Computed values

tetragonal Nb<sub>3</sub>Ru<sub>4</sub>Cu(100) surface (I4/mmm), 4.4 Å thick film
functional: HISS
calculated band-gap energy: 0.00 eV

tetragonal TaPd<sub>5</sub>Zn<sub>4</sub> (P4/mmm)
functional: PET-MAD-S 1.6 (machine-learned potential)
heat of formation: -0.53 eV per atom

hexagonal CaPtO<sub>3</sub> (P6<sub>3</sub>22)
functional: DFT (PBEsol)
heat of formation: -1.61 eV per atom

monoclinic Zn<sub>3</sub>AsCl<sub>3</sub> (Pm), P-for-As substitution (P<sub>As</sub>), substituted fraction x = 1/4
functional: DD-r2SCANH
calculated max. energy gap near E<sub>F</sub>: 3.128 eV
calculated occupied-unoccupied gap: 3.128 eV

tetragonal CaRhNiSi<sub>2</sub> (I-4m2), neutral Si vacancy (V<sub>Si</sub>), vs. pure elements, 25 atoms/cell
functional: HSE06 hybrid DFT
remark: doubtful: it includes the strain energy of another functional's geometry
defect formation enthalpy ΔH<sub>f</sub>: 2.49 eV

rhombohedral CoPtNi<sub>3</sub>(11-20) surface (R3m), 7.7 Å thick film
functional: DFT-LDA
net magnetization: 0.82 Bohr magnetons per atom

hexagonal SrRh<sub>6</sub>SbAs<sub>3</sub> (P-6m2), neutral As antisite on the Rh site (As<sub>Rh</sub>) (4-fold site), vs. pure elements, 33 atoms/cell
functional: r2SCAN meta-GGA
defect formation enthalpy ΔH<sub>f</sub>: 2.58 eV

monoclinic IrAg<sub>2</sub>Zn<sub>5</sub> (C2/m), neutral Ag antisite on the Ir site (Ag<sub>Ir</sub>), vs. pure elements, 32 atoms/cell
functional: HSE06 hybrid DFT
remark: doubtful: it includes the strain energy of another functional's geometry
defect formation enthalpy ΔH<sub>f</sub>: 1.14 eV